With PBE, we obtain for a neutral vacancy on the P sublattice (VP) in GaP (space group R-3m, no. 166) (supercell of 28 atoms, under phosphorus-rich conditions) (remark: doubtful: it includes the strain energy of another functional's geometry) a formation energy of 1.98 eV.
With LDA, we obtain for a neutral vacancy on the Sc sublattice (VSc) (site 1 of 4) in Al2GaInSc8N12 (space group P-1, no. 2) (24-atom simulation cell, with respect to the elemental phases) (remark: doubtful: it includes the strain energy of another functional's geometry) a formation energy of 9.93 eV.
Calculations on a neutral vacancy on the Tl sublattice (VTl) in TlNi2S2 (space group I4/mmm, no. 139) (25-atom simulation cell, with respect to the elemental phases) with LDA (remark: doubtful: it includes the strain energy of another functional's geometry) yield a formation energy of 0.66 eV.
With PBEsol, we obtain for a neutral vacancy on the Ga sublattice (VGa) (next to 4 P) in Ga2In3P3As2 (space group Imm2, no. 44) (30-atom simulation cell, with respect to the elemental phases) (remark: doubtful: it includes the strain energy of another functional's geometry) a formation energy of 3.85 eV.
With SevenNet-0+D3(BJ) (machine-learned potential), we obtain for a neutral vacancy on the W sublattice (VW) in MoWSe2Te2 (space group P3m1, no. 156) (24-atom simulation cell, with respect to the elemental phases) a formation energy of 1.52 eV.
Calculations on a neutral C vacancy in Si2CGe (space group P3m1) (36-atom cell, from the pure elements) with PBE (remark: doubtful) yield a formation energy of -2.24 eV.
Calculations on a neutral Ge-on-Si antisite (GeSi) (next to 1 C) in Si3CGe2 (space group Cm, no. 8) (30-atom simulation cell, with respect to the elemental phases) with PBE (remark: doubtful: it includes the strain energy of another functional's geometry) yield a formation energy of 0.43 eV.
With r2SCAN+D4, we obtain for a neutral vacancy on the Te sublattice (VTe) (site 2 of 3) in In4Te5S (space group Cm, no. 8) (30-atom simulation cell, with respect to the elemental phases) (remark: doubtful: it includes the strain energy of another functional's geometry) a formation energy of 1.91 eV.